First-principles data

[PET-OMat-S (machine-learned potential)] Pb3 S2 Se1 (Immm), (100) surface, d_slab = 10.5 Å: surface energy = 0.44 J m⁻²
[r2SCAN] chalcopyrite MgGeAs2, Mg-site Co, substitution level 1/8: theoretical largest energy gap near the Fermi level = 0.620 eV, theoretical E_gap (HOMO-LUMO) = 0.620 eV
[HISS] Au1 Ga1 Sn1 Zr1 (Pmmm), Ga-site Tl, substitution level 1/8: average DOS within approximately ±0.4 eV of the Fermi level = 0.345 states/eV per atom
[r2SCAN0] ordered Rb0.5K0.5CaSb (P4mm), Rb-site Ba, substitution level 1/4: theoretical E_gap (HOMO-LUMO) = 0.000 eV
[WC] L12 Pt3Sn (Pm-3m), (111) surface, d_slab = 9.3 Å: average DOS within approximately ±0.2 eV of the Fermi level = 0.838 states/eV per atom
[PBEsol] Cr1 Mo1 N5 W3 (P3m1), Mo-site Sn, substitution level 1/4: average DOS within approximately ±0.4 eV of the Fermi level = 0.597 states/eV per atom
[PBEsol] Ni2 Sb1 Sc1 (P63/mmc): lowest optical phonon frequency at Γ (imaginary shown as negative) = 87.84 1/cm
[PBEsol] Pt1 Sn3 Sr3 (P-1), Sr-site Na (15-fold site), substitution level 1/12: average DOS within approximately ±0.4 eV of the Fermi level = 0.451 states/eV per atom